[r2SCAN+U] CaCoF5 (#8): avg. Bader charge (Ca) = 1.72 e, avg. Bader charge (Co) = 2.01 e, avg. Bader charge (F) = -0.75 e
[HSE06] SrPd7Sn2P2 (#12): calculated energy band gap = 0.00 eV
[r2SCAN+rVV10] C11H16Cl2CuN4 (P-1): elastic stiffness constant C24 = -9.5 GPa, elastic stiffness constant C25 = 0.6 GPa, elastic stiffness constant C26 = -1.9 GPa, elastic stiffness constant C34 = -14.1 GPa, elastic stiffness constant C35 = 2.3 GPa, elastic stiffness constant C36 = -1.0 GPa
[r²SCAN] Ti3NbGa2 (#123): ⟨ε2^inter⟩ (800–2500 nm) = 35
[r2SCAN shifted to the HSE06 gap] ordered In0.5Al0.5F2 (#140): refractive index at 589 nm (E ⊥ c) = 1.92, refractive index at 589 nm for light polarized along c = 1.73
[r2SCAN+U] CuCoFeF6 (#102): valence band edge splitting ΔEv between spin channels = 1.03 eV, onset of opposite-spin states above the bottom of the conduction band = 2.40 eV
[r²SCAN] Y4MgRh5 (P4/mmm): avg. Bader charge (Y) = 1.60 e, avg. Bader charge (Mg) = 1.57 e, avg. Bader charge (Rh) = -1.59 e
[r²SCAN] VMo2CoP4 (P-3m1): maximum sphere-projected spin moment = 0.87 Bohr magnetons